Calculated properties

With LAK, we obtain for O vacancy (V_O) in an MIM stack of amorphous HfO₂ with TiN(001) electrodes, 5.2 more O atoms/nm² (distance to the outermost electrode plane 9.7 Å, interface 1, in am-HfO₂, coordination 4 Hf, sheet density 8.6×10¹³ cm⁻²) (remark: one site in one model; only metastable here) a defect charge state with EF aligned to the electrode Fermi level of 2 e and a ΔN_Bader of the electrode due to the defect (positive for electrons gained) of 0.67.

Calculations on La at Zr's lattice site in an m-ZrO₂(010) stack between TiN(001) electrodes, excess O 5.5 nm⁻² (in monoclinic ZrO₂, 8.5 Å from the outermost electrode layer at interface 1, site with 7 O nearest neighbours, areal density 9.2×10¹³ cm⁻²) with r2SCAN (remark: one site in one model) yield a defect charge state with EF aligned to the electrode Fermi level of -1 e, a ΔN_Bader of the electrode due to the defect (positive for electrons gained) of -0.33, a Bader charge of the La atom of 2.14 e and a distance from the La atom to its nearest bonded neighbour, O of 2.25 angstrom.

With r2SCAN, we obtain for an O vacancy in a stack of monoclinic HfO2(010) between Mo(110) electrodes with 5.6 more O per nm² (6.8 Å from the electrode's outer plane at interface 1, in the monoclinic HfO2, at a site bonded to 4 Hf, 9.4×10¹³ per cm²) (remark: one site in one model) a defect charge state with EF aligned to the electrode Fermi level of 0.00 e, a ΔN_Bader of the electrode due to the defect (positive for electrons gained) of 0.00 and a shortest cross-vacancy Hf-Hf distance of 3.37 angstrom.